Simulation summary

[r²SCAN] Li2BeSiO4 (I-4), (112) surface: surface formation energy = 1.30 J m-2
[Meep, on r2SCAN+U with the gap of HSE06] NbMnO4 (No. 2): extinction ratio of the wire grid at 193 nm = 35.5 dB, WGP transmission T (λ = 193 nm) = 24 %
[HSE] AuZnCsTe2 (No. 67): magnetization M = 0.00 μB/atom
[derived from AMSET without the carriers' screening of phonons (r2SCAN's bands fitted to HSE06's, with spin-orbit coupling), and from the phonons' Boltzmann equation (r2SCAN+rVV10)] ZnCdSb2 (No. 14), temperature: 300: n-type zT_max at 600 K with κ_lat extrapolated from 300 K = 2.76
[r2SCAN+rVV10] AlSe (P63/mmc): modulus of rigidity (G) = 18 GPa, E-modulus = 46 GPa
[r²SCAN] GaS2 (No. 160), wavelength: 633, thickness: 10: minimum ħω_p over polarizations = 0.20 eV, ratio of the second-largest to the largest principal plasma energy = 1, width of the transparency window above the lowest plasmon = 0.05 eV, optical reflectivity at a wavelength of 633 nm = 19 %, plasmonic figure of merit −ε′/ε″ at 633 nm = 0.00, lightness index L* = 43
[optB86b-vdW] AgPt2 (No. 164): magnetization M = 0.00 μB/atom
[r²SCAN] Co2Mg (No. 227): magnetization M = 1.06 μB/atom
[r²SCAN] Hf3Ti2TaN6 (Cm): magnetization M = 0.00 μB/atom
[r²SCAN] TcMn3Si4 (R3): largest local moment = 2.60 Bohr magnetons, saturation magnetization = 0.88 T, absolute spin polarisation at the Fermi level = 10 %, min(E_non-FM) − E_FM = 32 meV per magnetic atom
[r²SCAN] MgTa2O6 (P42/mnm): formation energy per atom = -3.13 eV/atom
[r²SCAN] Sn2Sb2Se5 (No. 164): K_0 = 28 GPa
[r²SCAN] iridium ditelluride (No. 58): ratio of the second-largest to the largest principal plasma energy = 0.94, α_sol (flat surface) = 54 %, plasmonic figure of merit −ε′/ε″ at 1550 nm = 0.34, optical reflectivity at a wavelength of 1550 nm = 65 %, difference in reflectivity between polarization directions at a wavelength of 1550 nm = 20 points
[HSE] GeB39As37Te (P3): magnetization M = 0.00 μB/atom
[HSE] TiZnCu2S4 (No. 82): formation energy per atom = -0.89 eV/atom
[r2SCAN's bands fitted to HSE06's (with spin-orbit coupling)] ScAgTe2 (No. 160), temperature: 900, bands: hse06, carriers: electrons, doping: 19: E_g used (HSE06+SOC) = 0.70 eV
[r²SCAN] RuSi2 (Cmce): magnetization M = 0.00 μB/atom
[r²SCAN] UPdS2 (No. 14): density = 8.67 g/cc, decomposition energy (negative if stable) = 61 meV/atom, E_coh = 5.21 eV/atom
[HSE] InCd3AsS3 (No. 156): computed direct band gap = 1.07 eV, computed E_g^SOC = 0.93 eV
[perturbation theory (r2SCAN)] Cu2AgPSe4 (No. 31), temperature: 600, bands: hse06, carriers: holes, doping: 19: electronic relative permittivity ε_el provided to AMSET = 10.6
[r2SCAN+U] VTaTiO6 (No. 109), temperature: 300: four-phonon scattering fraction for heat-carrying modes at 300 K from the Boltzmann transport equation with r2SCAN+U = 20.0 %, phonon mean free path at 50% cumulative lattice thermal conductivity at 300 K (BTE, r2SCAN+U) = 32.5 nm
[r2SCAN, for one domain at 0 K] BaZnSiO4 (Pna21): magnitude of d_33 along [001] = 0.4 pC/N
[r2SCAN+rVV10] NbTe3I (No. 2): computed E_g = 0.31 eV
[r²SCAN] Si3As4O12 (No. 5): density = 3.36 g/cc, decomposition energy (negative if stable) = 36 meV/atom, E_coh = 5.17 eV/atom
[r2SCAN+rVV10] AuSbTe (P212121): highest principal lattice thermal conductivity (LTC) at 300 K from an r2SCAN phonon BTE calculation = 2.35 W/(m K)
[Boltzmann equation in r2SCAN] Tm6SeO12 (No. 148): relative coherence contribution to the lattice thermal conductivity at 300 K (BTE, r2SCAN) = 6.00 %, max/min LTC anisotropy at 300 K (DFT-r2SCAN + BTE) = 1.14, lattice thermal conductivity along the least conductive direction at 300 K (BTE, r2SCAN) = 5.45 W/(m K), ⟨Γ/ω⟩ (phonon BTE, r2SCAN, 300 K) = 1.70 %, average lattice thermal conductivity at 300 K (r2SCAN) = 5.71 W/(m K)
[r²SCAN] cubic Laves phase YCo2 (Fd-3m), (100) surface: WF = 3.09 eV
[r²SCAN] antipolar orthorhombic zirconia: lattice thermal conductivity along the a axis at 300 K from the Boltzmann transport equation with r2SCAN = 11.77 W/(m K), lattice thermal conductivity along the b axis at 300 K (BTE, r2SCAN) = 9.40 W/(m K), c-axis phonon thermal conductivity κ_ph at T = 300 K (Boltzmann transport equation, r²SCAN meta-GGA) = 11.46 W/(m K), phonon mean free path at which the normalized cumulative κ_L reaches 0.5 (BTE with r2SCAN, T = 300 K) = 46.5 nm, average lattice thermal conductivity κ_L at 300 K without isotope scattering (Boltzmann transport equation, r2SCAN) = 11.02 W/(m K), four-phonon contribution to the total scattering rate of heat-carrying phonons at 300 K (BTE, r2SCAN) = 2.3 %; vs lab value: ZrO2 (cubic fluorite, Fm-3m): thermal conductivity = 2.09 W/(m K); ZrO2 (cubic, Fm-3m): thermal conductivity = 2 W/(m K) (ceramic)
[r²SCAN] Mg4RhPtAgCd (P4/mmm): formation energy per atom = -0.44 eV/atom
[r²SCAN] beta′-Mg9Si5(11-23): surface formation energy = 0.87 J m-2
[GGA-PBEsol] V4CAs3(10-17) (No. 194): surface formation energy = 1.92 J m-2
[r²SCAN] GdRu2Sb (Fm-3m): atomic volume = 17.8 Å3/atom